Task: estimate the DFT-PBEsol result for a neutral B interstitial in Co2Ge (P4/nmm) (24-atom cell).
Answer: density of states within about 0.4 eV of the Fermi level 1.055 states/eV per atom, spin polarisation near the Fermi level -31.63 %, net spin moment of the cell 9.776 μB and largest spin moment on one atom 1.223 μB

Q: What does DFT-PBEsol give for a neutral Ti monovacancy (V_Ti) (next to 1 Ir, 4 Rh and 9 Ti) in Ti-Ir-Rh compound Ti₄IrRh (P4/mmm) (24-atom cell)?
A: The density of states within about 0.4 eV of the Fermi level is 0.837 states/eV per atom.

Q: What does OFR2 give for the Ti-Cu-Ag-Al compound TiCuAg₃Al (Amm2)?
A: The density of states within about 0.4 eV of the Fermi level is 0.404 states/eV per atom.

Q: What does DFT (LDA) give for the Pd-Cu compound Pd₃Cu₄ (R-3) (remark: doubtful: the average over energy may be far from the value at the Fermi level itself, and can even change the other way)?
A: The density of states within about 0.4 eV of the Fermi level is 0.566 states/eV per atom.

Q: What does HSE12 give for neutral antisite Si on the Ni sublattice (Si_Ni) in hafnium titanium nickel silicide Hf₂TiNi₄Si₄ (Immm) (33-atom cell)?
A: The density of states within about 0.4 eV of the Fermi level is 0.263 states/eV per atom.

As measured, MnSn2 (I4/mcm) has an ordered moment of 2.33 μB (tetragonal, for Mn, 4.2 K).
Task: estimate the DFT-HSE06 result for MnSn2 (I4/mcm).
Answer: density of states within about 0.4 eV of the Fermi level 0.446 states/eV per atom, spin polarisation near the Fermi level -21.69 % and largest spin moment on one atom 4.263 μB

Q: What does DFT-HSE06 give for NbCr7 (C2/m)?
A: The density of states within about 0.4 eV of the Fermi level is 0.416 states/eV per atom.

Task: estimate the r²SCAN+rVV10 result for a Sn substitutional on Ti (Sn_Ti) (site 2 of 3) in Ti₂S₃ (titanium(III) sulfide) (R-3) (1 in 12).
Answer: density of states within about 0.4 eV of the Fermi level 0.567 states/eV per atom

Q: What does DFT-PBEsol give for a Sb substitutional on Sn (Sb_Sn) in Sr-La-Sn compound SrLa₂Sn₂ (P4/mbm) (1 in 12)?
A: The density of states within about 0.4 eV of the Fermi level is 0.811 states/eV per atom.

Q: What does r²SCAN+SOC give for a Hf substitutional on Zr (Hf_Zr) in zirconium ruthenium silicide Zr₄Ru₇Si₆ (Im-3m) (1 in 8)?
A: The density of states within about 0.4 eV of the Fermi level is 0.593 states/eV per atom.

Task: estimate the DFT-r2SCAN result for Sb substituting for Sn in Zr3Ti3Sn2Si (P-62m) (25% Sb).
Answer: density of states within about 0.4 eV of the Fermi level 0.505 states/eV per atom

Q: What does DFT-HSE06 give for a neutral Ba monovacancy (V_Ba) in Ba-Hg compound BaHg₂ (Imma) (24-atom cell)?
A: The density of states within about 0.4 eV of the Fermi level is 0.678 states/eV per atom.

Q: What does DFT (LDA) give for a neutral Ge-on-Sn antisite in SnGe5 (Pmm2) (24-atom cell)?
A: The density of states within about 0.4 eV of the Fermi level is 0.048 states/eV per atom.

Task: estimate the BLYP result for a neutral Ru monovacancy (V_Ru) (next to 4 Nb and 4 Ti) in Ti-Ta-Nb-Ru compound Ti₃TaNb₂Ru₆ (P-3m1) (36-atom cell).
Answer: density of states within about 0.4 eV of the Fermi level 0.971 states/eV per atom

Q: What does DFT (LDA) give for a neutral Mn monovacancy (V_Mn) in MnB₂ (manganese diboride) (P6/mmm) (24-atom cell)?
A: The density of states within about 0.4 eV of the Fermi level is 0.359 states/eV per atom, the spin polarisation near the Fermi level is 18.31 %, the net spin moment of the cell is 3.697 μB and the largest spin moment on one atom is 2.035 μB.

Q: What does HSE12 give for the Y-Zn-Al compound Y₂ZnAl (Fm-3m)?
A: The density of states within about 0.4 eV of the Fermi level is 0.425 states/eV per atom.

Task: estimate the DFT-r2SCAN result for a neutral Y interstitial (Yᵢ) in yttrium nickel indium silicide Y₃NiIn₃Si₂ (P31m) (27-atom cell).
Answer: density of states within about 0.4 eV of the Fermi level 0.494 states/eV per atom

Q: What does DFT-r2SCAN give for Al₃CuCoPdHf₃ (P-6) (remark: doubtful: the average over energy may be far from the value at the Fermi level itself, and can even change the other way)?
A: The density of states within about 0.4 eV of the Fermi level is 0.392 states/eV per atom.

Task: estimate the DFT-r2SCAN result for an Ag substitutional on Pd (Ag_Pd) (site 2 of 2) in Ca-Pd compound Ca₂Pd (P31m) (1 in 9).
Answer: density of states within about 0.4 eV of the Fermi level 0.488 states/eV per atom

Task: estimate the optB88-vdW result for a neutral C monovacancy (V_C) in W₄Ta₂CN₅ (P3m1) (48-atom cell).
Answer: density of states within about 0.4 eV of the Fermi level 0.338 states/eV per atom

Q: What does mBEEF give for the tantalum cobalt silicide Ta₂CoSi₂ (Immm)?
A: The density of states within about 0.4 eV of the Fermi level is 0.534 states/eV per atom.

Task: estimate the r²SCAN+rVV10 result for Sb substituting for Te (site 2 of 2) in Pt2S2SeTe (P3m1) (1 in 6).
Answer: density of states within about 0.4 eV of the Fermi level 0.186 states/eV per atom

Q: What does DFT-r2SCAN give for a W substitutional on Ta (W_Ta) (next to 6 Al and 6 Ta) in Ta-Al compound Ta₂Al (I4₁/amd) (1 in 16)?
A: The density of states within about 0.4 eV of the Fermi level is 0.485 states/eV per atom.

Q: What does DFT-r2SCAN give for Cd substituting for Co in Ta2Co (I4/mcm) (1 in 8)?
A: The density of states within about 0.4 eV of the Fermi level is 0.870 states/eV per atom.